r2SCAN+rVV10 gives the reaction Si-O + HF → Si-F + H-O of one molecule with one Si-O bond in SiO₂ in non-crystalline form (initial state with the molecule next to one representative site: d(Si–O) = 1.63 Å, ∠Si–O–Si = 128°, attacked Si neighbors 4 O, leaving O neighbors 2 Si) (remark: a learned potential made the glass) a distance from the attacked Si to the leaving O of 1.63 Å, a distance from the attacked Si to the molecule's F of 3.61 Å, a distance from the molecule's F to the transferred H of 0.94 Å and a distance from the leaving O to the transferred H of 3.84 Å.
HSE06 (relaxed in HSE06) + transition-state theory with r2SCAN prefactors gives missing oxygen atom in an amorphous InGaZnO₄ network quenched at 270 K/ps (simulation cell of 168 atoms, sample ID 2) (remark: a learned potential made the glass; not checked against measurements; corrected for the glass's own relaxation) an activation energy of the defect's diffusivity (charge +2, 100 to 400 °C) of 1.57 eV and a log10 of the diffusivity's Arrhenius prefactor in cm²/s (charge +2, 100 to 400 °C) of 0.8.